Calculated properties

Formula; Case; Method; Remark; Result
hydroxylated monoclinic HfO2(-111), with 2.3 terminal OH and 2.3 bridging OH per nm²; band of the bend of OH bonded to Hf (one mode per cell) at the reacting site before the step (O)2HfCl2* + H2O → (O)2HfCl(OH)* + HCl (earlier: HfCl4 binds at O-H and loses Cl as HCl, then the grafted group loses Cl as HCl to another O-H), 1.3 nm² cell; rev-vdW-DF2; not checked against measurements; I_IR per cell (E ⊥ surface) 4.3 km/mol
α-cristobalite SiO2(101) with 4.9 single silanols per nm²; "band of the Hf-O stretch of OH bonded to Hf (mixed with the bend of OH bonded to Hf; the 2nd highest in wavenumber of 3 such; one mode per cell) at the reacting site before the step Hf-O-H* + SiCl4 → Hf-O-SiCl3* + HCl (earlier: HfCl4 binds at O-H and loses Cl as HCl, then H2O replaces the grafted group's Cl with OH, releasing HCl (three times)), 1.6 nm² cell"; rev-vdW-DF2; "not checked against measurements; less sure, as it couples to atoms that were held"; I_IR per cell (E ⊥ surface) 1.1 km/mol
Si(100)-(2×1):H with one H bonded to each Si of every dimer; band of the symmetric C-H stretch of CH3 bonded to N (4 modes per cell) at the reacting site after the step Si-H* + HfCp(NMe2)3 → Si-Hf(C5H5)(NMe2)2* + HNMe2, supercell cross-section 1.2 nm²; rev-vdW-DF2; "not checked against measurements; the product may have lower forms"; I_IR per cell (E ⊥ surface) 61 km/mol
AlN(10-10), with one NH2 on each top Al and one H on each top N; band of the symmetric N-H stretch of NH2 bonded to Al (one mode per cell) at the reacting site after the step N-H* + Hf(NEtMe)4 → N-Hf(NEtMe)3* + HNEtMe, 0.9 nm² cell; DFT (PBEsol); "not checked against measurements; the product may have lower forms; rough, from few k-points"; absolute IR intensity A per cell (E ∥ surface, both directions summed) 7.3 km/mol
bare Ru(0001); band of the antisymmetric C-H stretch of CH3 bonded to N (2 modes per cell) at the reacting site before the step NMe2* + H* → HNMe2 (earlier: HNMe2 dissociates at a bond to H), 1.0 nm² cell; rev-vdW-DF2; not checked against measurements; I_IR per cell (E ⊥ surface) 0.0 km/mol
In2O3(111) (bixbyite, hydroxylated, 3.4 bridging OH/nm²); "band of the bend of OH bonded to three In (the lower in wavenumber of 2 such; one mode per cell) at the reacting site after the step O-H* + MoO2Cl2 → O-MoO2Cl* + HCl, supercell cross-section 1.8 nm²"; rev-vdW-DF2; "not checked against measurements; the product may have lower forms"; I_IR per cell (E ⊥ surface) 2.6 km/mol
β-Si3N4(0001) covered with NH2 (6.0 nm⁻²) and NH (6.0 nm⁻²); "band of the N-H stretch of hydrogen-bonded NH2 bonded to two Si (2 modes per cell) at the reacting site after the step N-MoF5* + N2H4 → N-MoF4(NHNH2)* + HF (earlier: MoF6 binds at N-H and loses F as HF; one surface proton had also moved), supercell cross-section 1.5 nm²"; DFT (PBEsol); "not checked against measurements; the product may have lower forms"; I_IR per cell (E ⊥ surface) 190 km/mol
OH-terminated α-Al2O3(0001) with 15.3 bridging OH nm⁻²; band of the O-H stretch of hydrogen-bonded OH bonded to two Al and Hf (2 modes per cell) at the reacting site after the step O-H* + Hf(MeCp)2Me(OMe) → O-Hf(MeCp)2(OMe)* + CH4, supercell cross-section 1.4 nm²; rev-vdW-DF2; "not checked against measurements; the product may have lower forms"; I_IR per cell (E ⊥ surface) 0.7 km/mol
clean Si0.25Ge0.75(001)-2×1; band of the bend of SiH bonded to two Ge and Si (2 modes per cell) at the reacting site after the step GeH4(g) → GeH3* + H* (at the two atoms of one dimer (bare Si and bare Si)), supercell cross-section 2.5 nm²; r²SCAN+rVV10; "not checked against measurements; this method's intensities are noisy on Si and Ge, and weak ones by twofold or more; the product may have lower forms"; I_IR per cell (E ⊥ surface) 0.5 km/mol
H-covered Ge(001)-2×1, with its top layer of Si; "band of the rock of SiH2 bonded to two Ge (2 modes per cell) at the reacting site before the step H* + H* → H2(g) (with both atoms from the first of two neighbouring top atoms that aren't dimerised (SiH-H and SiH-H); each site atom also has an outer H), supercell cross-section 2.6 nm²"; DFT (PBEsol); not checked against measurements; I_IR per cell (E ⊥ surface) 0.1 km/mol
clean Si0.75Ge0.25(001)-2×1; "band of the symmetric Si-Cl stretch of Cl bonded to Si (mixed with the Si-Si stretch of SiH bonded to two Cl and Si; one mode per cell) at the reacting site after the step SiH2Cl2(g) → SiHCl2* + H* (at the two atoms of one dimer (bare Si and bare Si)), supercell cross-section 2.4 nm²"; DFT (PBEsol); "not checked against measurements; the product may have lower forms; rough, from few k-points"; absolute IR intensity A per cell (E ∥ surface, both directions summed) 2.6 km/mol
hydroxylated wurtzite ZnO(0001), with 5.6 bridging OH per nm²; band of the O-H stretch of OH bonded to three Zn (one mode per cell) at the reacting site after the step O-H* + SiMe3(NMe2) → O-SiMe3* + HNMe2, 1.1 nm² cell; DFT (PBEsol); "not checked against measurements; the slab has an unscreened polarization field; the product may have lower forms"; I_IR per cell (E ⊥ surface) 21 km/mol